Simulation summary

Within r2SCAN on r2SCAN+rVV10 geometries, a freestanding (010)-oriented Hf0.5Zr0.5O2 thin film 6 cation layers thick, cut from the ferroelectric orthorhombic Pca2_1 phase (polar axis c, Hf and Zr in alternate planes, 2×1 cell, bare, doped with 1 Ti for Hf per 53 Å² cell, dopants in the second cation layer) (remark: the same calculation in r2SCAN+rVV10 missed its lab check) is found to have a Ti segregation energy relative to the film centre (negative if favourable) of -0.352 eV per Ti.